First-principles data

We ran r²SCAN on Dy₃Sc₂S₇ (space group C2/m) and found that its nearest-neighbour Sc–S distance is 2.54 Å and its nearest-neighbour Dy–S distance is 2.67 Å.

When Sc₃Mg₃Pd₂Au (space group P6̄2m) is calculated with r²SCAN, the average QTAIM charge of Sc is 1.53 e, the average QTAIM charge of Mg is 1.44 e, the average QTAIM charge of Pd is -2.83 e and the average QTAIM charge of Au is -3.27 e.

We ran r2SCAN+U on MoSiP₃O₁₁ (space group R3̄c) and found that its elastic stiffness C11 is 79.9 GPa, its elastic stiffness C12 is 13.3 GPa, its elastic stiffness C13 is 26.7 GPa, its elastic stiffness C33 is 143 GPa, its elastic stiffness C44 is 25.2 GPa and its elastic stiffness C14 is -4.6 GPa.

When Cs3CeF7 (space group Cm) is calculated with r²SCAN, the calculated direct band gap is 3.34 eV.